Task: estimate the r2SCAN+rVV10 result for Hf0.75Zr0.25O2 with the monoclinic P21/c structure, Ba acceptors on 6.25% of the cation sublattice, O-site vacancies (3.12%) providing charge compensation (zero stress, one Hf23Zr7Ba2O62 special quasirandom structure (SQS)).
Answer: mean Born effective charge of Ba 2.87 e, mean Born effective charge of Hf 5.13 e, mean Born effective charge of Zr 5.18 e and mean Born effective charge of O -2.58 e